We ran PBE on RuIr (#166) and found that its density of electronic states g(E) within roughly 0.2 eV on either side of the Fermi level is 0.889 states/eV per atom and its Fermi velocity averaged over the Fermi surface is 7.201 10⁵ m/s.
We ran PBE on a (010) slab of In2O3 (#60) (d_slab = 11.2 Å) and found that its nearest-neighbor distance averaged over all atoms is 2.132 Å, its z_max − z_min of the slab's atomic positions is 10.63 Å and its separation of the closest pair of atoms is 2.032 Å.